formula	symmetry	theory	result
AgBaHSe	P4/nmm, #129	r2SCAN meta-GGA	shear modulus 22 GPa; Young's modulus 57 GPa
NbNaO3	P-31c, #163	r2SCANh, of the electrons alone, at long wavelengths	birefringence 0.377; refractive index 1.925